compound & symmetry & method & remark & directional harmonic mean hole mass ⟨1/m_h*⟩⁻¹ [m_0] \\
\hline
Ca2O3Zn & Immm, no. 71 & LDA & doubtful & 1.098 \\